Simulation summary

Within SevenNet-0 (machine-learned potential), As3 Ga5 N2 (space group R3m) is found to have a formation energy of -0.09 eV per atom. In4 Pt3 (space group R-3m) was studied in HISS, where its computed band gap equals 0.00 eV. As1 Bi1 Se1 Zn1 (space group R3m) was studied in RPA@r²SCAN, where its formation energy equals -0.31 eV per atom. Within HSE03, Au3Cu2In (space group P-6m2) (remark: doubtful) is found to have a density of states within about 0.2 eV of the Fermi level of 0.237 states/eV per atom. Within PBEsol, As1 Ta1 Y1 (space group I4/mmm) (+2.25% biaxial strain in the (001) plane) is found to have a volume of 20.5 Å³ per atom. Within r²SCAN, Hf1 Pt3 Zn3 Zr2 (space group Amm2) is found to have a density of states within about 0.2 eV of the Fermi level of 0.563 states/eV per atom. Within PBEsol, Ag1 Cs3 F6 (space group P-1) (at 4 GPa) (remark: doubtful: the cells may be in different spin or electronic states, so their differences needn't come from the stated change) is found to have a density of 5.329 g/cm³, a mean distance to the nearest neighbour of 2.324 Å and a mean distance from the Ag site to its 6 nearest neighbours of 2.115 Å. Within r²SCAN, Ag1 Al1 Sr2 (space group Amm2) is found to have a density of states within about 0.2 eV of the Fermi level of 0.785 states/eV per atom, a mean Fermi velocity of 4.170 10⁵ m/s, a Drude plasma energy (mean over directions) of 3.904 eV and a resistivity times mean free path, ρλ (mean over directions) of 16.97 10⁻¹⁶ Ω m².